AgAl$_3$Sc$_4$ in Pmmm, orthorhombic; r2SCAN; density of states at the Fermi energy 0.66 per eV per atom
AuGe$_3$Pt$_4$Sr$_2$ in P$\bar{4}$m2, tetragonal; r2SCAN; number of 4p electrons per germanium atom in filled states 3.0; occupied Ge 4p band center relative to the Fermi level -3.78 eV
elemental silicon in C2/m, monoclinic; r2SCAN; theoretical energy band gap 0.82 eV [observed: Si (cubic, Fd-3m): band gap 1.11 eV]
AgZnF5 in P-1; r2SCAN; electron band mass 2.00 m0
BaFeIrP$_2$ in I$\bar{4}$m2, tetragonal, Mössbauer hyperfine parameters of 193Ir; r2SCAN; δ(Ir) relative to metallic Ir 0.05 mm/s
B$_5$Ca$_2$H$_3$O$_{11}$ in C2, monoclinic; r2SCAN; Bader partial charge averaged over Ca sites 1.68 e; Bader partial charge averaged over H sites 0.60 e; Bader partial charge averaged over B sites 2.43 e; Bader partial charge averaged over O sites -1.57 e
CuMoPd$_6$ in P4/mmm, tetragonal; r2SCAN; elastic modulus c$_{11}$ 321 GPa; elastic modulus c$_{12}$ 106 GPa; elastic modulus c$_{13}$ 168 GPa; elastic modulus c$_{33}$ 277 GPa; elastic modulus c$_{44}$ 122 GPa; elastic modulus c$_{66}$ 36.5 GPa
B$_4$Mn$_3$O$_{12}$Pb in R32, rhombohedral; r²SCAN+U; density of states at the Fermi energy 0.16 per eV per atom
Au$_2$Sn$_7$Sr$_3$ in P2/m, monoclinic; r2SCAN; volume per atom 28.1 Å3/atom
Au$_2$BaGa$_2$Sr in P$\bar{3}$m1, trigonal; r2SCAN; first-neighbor distance r(Au–Ga) 2.63 Å; first-neighbor distance r(Sr–Au) 3.35 Å; first-neighbor distance r(Ba–Ga) 3.54 Å
Au$_5$CuGe in C2/c, monoclinic; r2SCAN; worst-axis ρ$_{0λ}$ 19.7 ×10⁻¹⁶ Ω m²
GaInS$_5$Sn$_2$ in Cmc2$_1$, orthorhombic; r²SCAN+rVV10; abs(C$_Q$) for Ga 15.3 MHz; highest Ga NQR frequency 7.83 MHz
Ca2(CN2)I2 in C2/m; r²SCAN+rVV10; number of 2p electrons per carbon atom in filled states 1.9; C 2p-band center vs. VBM (occupied states) -5.06 eV; number of 2p electrons per nitrogen atom in filled states 4.1; N 2p-band center vs. VBM (occupied states) -3.33 eV; number of 5p electrons per iodine atom in filled states 5.7; I 5p-band center vs. VBM (occupied states) -1.25 eV
Bi$_4$La$_3$Y in Cmmm, orthorhombic; r²SCAN+rVV10; La 5d PDOS at E$_F$ (states/eV/La atom) 0.099; La 4f PDOS at E$_F$ (states/eV/La atom) 0.025; Y 4d PDOS at E$_F$ (states/eV/Y atom) 0.085; Bi 6s PDOS at E$_F$ (states/eV/Bi atom) 0.00; Bi 6p PDOS at E$_F$ (states/eV/Bi atom) 0.069
CuLaO$_2$ in P6$_3$/mmc, hexagonal; r2SCAN; number of 2p electrons per oxygen atom in filled states 4.9; O 2p-band center vs. VBM (occupied states) -3.07 eV
Y3Mg3Au2Al in P-62m; r2SCAN; Bader partial charge averaged over Y sites 1.62 e; Bader partial charge averaged over Mg sites 1.34 e; Bader partial charge averaged over Au sites -2.86 e; Bader partial charge averaged over Al sites -3.18 e
La6AgGa2 in Immm; r2SCAN; formation energy -0.35 eV atom⁻¹
RbNi4As3 in P4/mmm; r2SCAN; abs(C$_Q$) for Ni 6.42 MHz; highest Ni NQR frequency 3.21 MHz
CsCuCrTeSe2 in P21/m; r²SCAN+rVV10; average Bader volume of Cs 36.4 Å3; average Bader volume of Cu 14.0 Å3; average Bader volume of Cr 10.9 Å3; average Bader volume of Te 38.2 Å3; average Bader volume of Se 30.1 Å3
Ca$_8$CuMg$_2$ in C2/m, monoclinic; r2SCAN; density of states at the Fermi energy 1.09 per eV per atom
NaTmBr4 in P2/m; r²SCAN+rVV10 (remark: 4f levels left out); distance to the convex hull 18 meV/atom; mass density 4.61 g/cc
As$_2$CrFr$_2$ in Ibam, orthorhombic; r²SCAN+rVV10; worst-axis ρ$_{0λ}$ 206 ×10⁻¹⁶ Ω m²; current spin polarization 100 %
Cu$_{10}$InLa in Pmmm, orthorhombic; r2SCAN; number of 5d electrons per lanthanum atom in filled states 2.5; occupied La 5d band center relative to the Fermi level -3.01 eV; number of 4f electrons per lanthanum atom in filled states 0.2; occupied La 4f band center relative to the Fermi level -2.35 eV; number of 3d electrons per copper atom in filled states 9.8; occupied Cu 3d band center relative to the Fermi level -3.21 eV
AgBaCl$_5$Cu in C2/c, monoclinic; HSE06; theoretical energy band gap 0.60 eV